DFT (r2SCAN) gives orthorhombic Ru4BeSi2 (Pnma, No. 62) a hardening of the highest Raman-active phonon for 1% linear compression of 29.4 1/cm.
DFT (r2SCAN) predicts that tetragonal CaBeGe (P4/nmm, No. 129) has a hardening of the highest Raman-active phonon for 1% linear compression of 12.3 1/cm.
DFT (r2SCAN) gives cubic Hf2GeN4 (Fd-3m, No. 227) a hardening of the highest Raman-active phonon for 1% linear compression of 40.2 1/cm.
DFT (r2SCAN) gives orthorhombic V2Mo2Fe2Si5 (Ibam, No. 72) a hardening of the highest Raman-active phonon for 1% linear compression of 30.3 1/cm.
DFT (PBEsol) gives orthorhombic Ir4BeSi2 (Pnma, No. 62) a hardening of the highest Raman-active phonon for 1% linear compression of 25.5 1/cm.
DFT (r2SCAN) gives CuAu-ordered CuAlSe2 (P-4m2, No. 115) a hardening of the highest Raman-active phonon for 1% linear compression of 11.2 1/cm.
r2SCAN+rVV10 predicts that Ru2AlGe2 (P-4c2) has a hardening of the highest Raman-active phonon for 1% linear compression of 27.1 1/cm.
DFT (r2SCAN) gives Nb5BeSi2 (I4/mcm) a hardening of the highest Raman-active phonon for 1% linear compression of 18.2 1/cm.